cobalt ludwigite (Co3O2(BO3)); r2SCAN+U; electric field gradient V_zz at B: 2.59 ×10²¹ V/m²; B-site field-gradient asymmetry parameter: 0.09; B quadrupolar coupling constant C_Q (absolute value): 2.55 MHz; highest-frequency B NQR line: 1.28 MHz